{"formula": "AlNi12Sb3", "sg": "P4/mmm, tetragonal", "case": "in the unit cell of Ni12AlAs3", "xc": "r2SCAN+rVV10", "DOS within ~0.4 eV of EF [states/eV per atom]": 0.572}
{"formula": "PbSnSi6C4Ge4", "sg": "Amm2, orthorhombic", "xc": "hybrid DFT (HSE06)", "DOS within ~0.4 eV of EF [states/eV per atom]": 0.215}
{"formula": "Pb6Ge3Si5", "sg": "R3m", "xc": "DFT (r2SCAN)", "DOS within ~0.4 eV of EF [states/eV per atom]": 0.213}
{"formula": "IrCaP", "sg": "Pmc21, orthorhombic", "xc": "hybrid DFT (HSE06)", "DOS within ~0.4 eV of EF [states/eV per atom]": 0.435}
{"formula": "FeMnSr3O7", "sg": "I4mm, tetragonal", "xc": "r2SCAN+rVV10", "DOS within ~0.4 eV of EF [states/eV per atom]": 0.105, "near-EF spin polarization [%]": 53.41, "largest local magnetic moment (spin contribution) [μ_B]": 3.143}
{"formula": "Mo17O47", "sg": "P2/m, monoclinic", "xc": "DFT-PBEsol", "DOS within ~0.4 eV of EF [states/eV per atom]": 0.214}
{"formula": "Pd2AgCo3Sb6", "sg": "R-3, rhombohedral", "xc": "DFT-PBEsol", "DOS within ~0.4 eV of EF [states/eV per atom]": 0.621}
{"formula": "ordered PtSi0.5Sn0.5", "sg": "Fdd2, orthorhombic", "case": "in the unit cell of Pt2GeSn", "xc": "DFT-PBEsol", "DOS within ~0.4 eV of EF [states/eV per atom]": 0.399}
{"formula": "Pt5SSe8Te", "sg": "P3m1, trigonal", "xc": "rev-vdW-DF2", "remark": "doubtful", "DOS within ~0.4 eV of EF [states/eV per atom]": 0.326}
{"formula": "ordered Ta0.8Nb0.2Se2", "sg": "Cm, monoclinic", "xc": "DFT (r2SCAN)", "DOS within ~0.4 eV of EF [states/eV per atom]": 0.572}
{"formula": "Al2Cu6Ni3Ir", "sg": "P3m1, trigonal", "xc": "BEEF-vdW", "DOS within ~0.4 eV of EF [states/eV per atom]": 0.567}
{"formula": "Ag3Ni12Co", "sg": "P4/mmm, tetragonal", "xc": "hybrid DFT (HSE06)", "remark": "doubtful: the cell isn't fully relaxed", "DOS within ~0.4 eV of EF [states/eV per atom]": 0.380, "near-EF spin polarization [%]": -41.61, "largest local magnetic moment (spin contribution) [μ_B]": 2.285}
{"formula": "C12H8N2Te4", "sg": "P-1, triclinic", "case": "under an applied pressure of 0.5 GPa", "xc": "HSE06+D3(BJ)", "remark": "doubtful: the cell isn't fully relaxed", "DOS within ~0.4 eV of EF [states/eV per atom]": 0.071}
{"formula": "Sc4H11F", "sg": "Cm", "xc": "r2SCAN-L", "DOS within ~0.4 eV of EF [states/eV per atom]": 0.043}
{"formula": "Pt3V2S4Se6", "sg": "P3m1, trigonal", "case": "(0001)-plane biaxial strain: +1.5%", "xc": "r2SCAN+D3(BJ)", "DOS within ~0.4 eV of EF [states/eV per atom]": 0.427, "near-EF spin polarization [%]": 69.94, "largest local magnetic moment (spin contribution) [μ_B]": 1.562, "energy relative to the unstrained structure [meV/atom]": 3.548, "average in-plane stress (tensile positive) [GPa]": 1.814}
{"formula": "SrPd4O8", "sg": "R-3m", "case": "-1.5% biaxial strain in the (0001) plane", "xc": "AM05", "remark": "doubtful: the average over energy may be far from the value at the Fermi level itself, and can even change the other way", "DOS within ~0.4 eV of EF [states/eV per atom]": 0.829}